Simulation summary

amorphous In-Zn-O with In:Zn = 2:1, O atom (neighbours Zn at 2.05 Å (which has 5 O), In at 2.13 Å (6 O), In at 2.15 Å (6 O), In at 2.17 Å (6 O)), pristine, quenched model 3, 1 eV broadening, energies calibrated against the measured ZnO peak / LAK with a full core hole on r2SCAN geometries (remark: such values missed their lab check; a learned potential made the glass) / rising-edge energy at 0.25 Mb in the O K-edge absorption spectrum 531.64 eV / spectral centroid Ec of the oxygen K-edge absorption in the range 528 to 548 eV 538.33 eV / energy of the 1st of 2 peaks in the oxygen K-edge X-ray absorption spectrum 533.1 eV / position of the 2nd of 2 oxygen K-edge absorption peaks 540.0 eV
amorphous InGaZnO4 with a low mass density of 4.75 g cm⁻³, O atom (neighbours Ga at 1.87 Å (which has 4 O), In at 2.09 Å (6 O), In at 2.12 Å (5 O)), pristine, quenched model 5, 1 eV broadening, energies calibrated against the measured ZnO peak / LAK with a full core hole on r2SCAN geometries (remark: such values missed their lab check; a learned potential made the glass) / rising-edge energy at 0.25 Mb in the O K-edge absorption spectrum 531.50 eV / spectral centroid Ec of the oxygen K-edge absorption in the range 528 to 548 eV 538.45 eV / energy of the 1st of 3 peaks in the oxygen K-edge X-ray absorption spectrum 533.0 eV / position of the 2nd of 3 oxygen K-edge absorption peaks 535.8 eV / photon energy at the 3rd of 3 O K-edge absorption maxima 538.1 eV
amorphous In-Zn-O with In:Zn = 5:1, O atom (neighbours In at 2.04 Å (which has 5 O), In at 2.08 Å (5 O), In at 2.20 Å (6 O)), pristine, quenched model 5, 1 eV broadening, energies calibrated against the measured ZnO peak / r2SCAN with a full core hole (remark: such values missed their lab check; a learned potential made the glass) / rising-edge energy at 0.25 Mb in the O K-edge absorption spectrum 531.03 eV / spectral centroid Ec of the oxygen K-edge absorption in the range 528 to 548 eV 538.38 eV / energy of the 1st of 5 peaks in the oxygen K-edge X-ray absorption spectrum 533.1 eV / position of the 2nd of 5 oxygen K-edge absorption peaks 537.1 eV / photon energy at the 3rd of 5 O K-edge absorption maxima 539.2 eV / 4th peak energy in O K-XANES (of 5 peaks) 543.8 eV
a-InGaZnO (In:Ga:Zn = 2:1:1), O atom (neighbours Ga at 1.88 Å (which has 4 O), In at 2.12 Å (5 O), In at 2.24 Å (6 O), In at 2.65 Å (6 O)), pristine, quenched model 6, 1 eV broadening, energies calibrated against the measured ZnO peak / r2SCAN with a full core hole (remark: such values missed their lab check; a learned potential made the glass) / rising-edge energy at 0.25 Mb in the O K-edge absorption spectrum 531.65 eV / spectral centroid Ec of the oxygen K-edge absorption in the range 528 to 548 eV 538.39 eV / energy of the 1st of 4 peaks in the oxygen K-edge X-ray absorption spectrum 534.3 eV / position of the 2nd of 4 oxygen K-edge absorption peaks 538.1 eV / photon energy at the 3rd of 4 O K-edge absorption maxima 543.5 eV / 4th peak energy in O K-XANES (of 4 peaks) 546.7 eV
a-InGaZnO (In:Ga:Zn = 5:1:6), random O atom, no defects introduced / r2SCAN with a full core hole (remark: such values missed their lab check; a learned potential made the glass) / 56-site average of the O K-shell photoabsorption threshold Eth (0.25 Mb crossing, 1 eV smearing, calibrated to the experimental ZnO peak position) 531.72 eV / O K-edge onset (σ = 0.25 Mb, 1 eV broadening, calibrated to expt. ZnO peak, min. of 56 sites) 530.82 eV / photon energy at which the O K-edge absorption cross-section rises to 0.25 Mb (highest of 56 sites, 1 eV broadening, calibrated on the experimental ZnO peak) 532.59 eV / spread (1 s.d.) of the X-ray absorption onset at the oxygen K edge among 56 sites 0.39 eV / photon energy at which the O K-edge cross-section first reaches 0.25 Mb, averaged over the 3 sites bonded to 2 In and 1 Zn (1 eV broadening, calibrated to the measured ZnO peak) 531.08 eV / photon energy at which the O K-edge cross-section first reaches 0.25 Mb, averaged over the 11 sites bonded to 2 In and 2 Zn (1 eV broadening, calibrated to the measured ZnO peak) 531.54 eV
a-InGaZnO (In:Ga:Zn = 1:2:1), O atom (of a hydroxyl; neighbours Ga at 1.88 Å (which has 4 O), In at 2.21 Å (6 O); H at 1.000 Å; 1.0 Å from the defect) at interstitial H (charge +1; as a hydroxyl; nearest metals Ga at 2.3 Å, In at 2.6 Å, Ga at 2.8 Å, Ga at 2.8 Å and Ga at 2.9 Å), 1 eV line broadening, absolute energy scale set by the measured peak of ZnO / LAK with a full core hole on r2SCAN geometries (remark: such values missed their lab check; a learned potential made the glass) / rising-edge energy at 0.25 Mb in the O K-edge absorption spectrum 533.81 eV / spectral centroid Ec of the oxygen K-edge absorption in the range 528 to 548 eV 539.37 eV / energy of the 1st of 3 peaks in the oxygen K-edge X-ray absorption spectrum 535.7 eV / position of the 2nd of 3 oxygen K-edge absorption peaks 537.7 eV / photon energy at the 3rd of 3 O K-edge absorption maxima 539.9 eV
a-InGaZnO (In:Ga:Zn = 1:4:1), O atom (neighbours Ga at 1.81 Å (which has 4 O), Ga at 1.85 Å (4 O), Zn at 1.99 Å (5 O)), pristine, quenched model 1, 1 eV broadening, energies calibrated against the measured ZnO peak / LAK with a full core hole on r2SCAN geometries (remark: such values missed their lab check; a learned potential made the glass) / rising-edge energy at 0.25 Mb in the O K-edge absorption spectrum 532.70 eV / spectral centroid Ec of the oxygen K-edge absorption in the range 528 to 548 eV 538.57 eV / energy of the 1st of 3 peaks in the oxygen K-edge X-ray absorption spectrum 534.6 eV / position of the 2nd of 3 oxygen K-edge absorption peaks 536.6 eV / photon energy at the 3rd of 3 O K-edge absorption maxima 542.6 eV
a-InGaZnO (In:Ga:Zn = 1:1:2), O atom (neighbours Zn at 1.86 Å (which has 4 O), Zn at 1.99 Å (4 O), Zn at 2.01 Å (4 O), Zn at 2.18 Å (5 O)), pristine, quenched model 6, 1 eV broadening, energies calibrated against the measured ZnO peak / LAK with a full core hole on r2SCAN geometries (remark: such values missed their lab check; a learned potential made the glass) / rising-edge energy at 0.25 Mb in the O K-edge absorption spectrum 531.81 eV / spectral centroid Ec of the oxygen K-edge absorption in the range 528 to 548 eV 538.68 eV / energy of the 1st of 3 peaks in the oxygen K-edge X-ray absorption spectrum 534.1 eV / position of the 2nd of 3 oxygen K-edge absorption peaks 540.3 eV / photon energy at the 3rd of 3 O K-edge absorption maxima 545.6 eV